First-principles data

4H-SiC (P6_3mc), Sc_Si–Cl_C complex, 4H polytype, charge -1, spin 1/2, on the hexagonal site of C and the quasi-cubic site of Si, about C1 symmetry, nucleus: Cl with 2 Si at 2.14 to 2.38 Å and 1 Sc at 2.33 Å, part of the defect, 2.38 Å from the atom with the most spin; hybrid DFT (HSE06); ³⁵Cl NQCC -19.9 MHz; EFG asymmetry (V_xx − V_yy)/V_zz 0.46; spin-up minus spin-down electron count in the atom's Voronoi cell 0.025 electrons; s-projected spin magnetization within the atom's PAW sphere 0.005 electrons; PAW-sphere p spin population of the atom 0.006 electrons; d-projected spin magnetization within the atom's PAW sphere 0.005 electrons